Calculated properties

At the DFT-r2SCAN level, the phosphorus-containing Σ = 7 (321)[1̄11] symmetrical tilt boundary in body-centred cubic W (solute in interstitial positions, 1.06 per nm² of boundary area) shows a shortest P-W contact of 2.30 angstrom, a net Bader charge of the P solute atom of -1.23 e and an expansion normal to the boundary relative to the clean boundary of 0.12 angstrom.